Simulation summary

| formula | method | shortest bond from adsorbate N to surface Ir [Å] | shortest bond from adsorbate Si to surface Ir [Å] | longest C-N bond length within the adsorbate [Å] | C-C bond length within the adsorbate [Å] | N-Si bond length within the adsorbate [Å] | Si-C bond length within the adsorbate [Å] |
|---|---|---|---|---|---|---|---|
| Si(CH3)(N(C(CH3)(NCH3))(CH3)) on Ir(111) | rev-vdW-DF2 | 2.09 | 2.30 | 1.49 | 1.50 | 1.95 | 1.88 |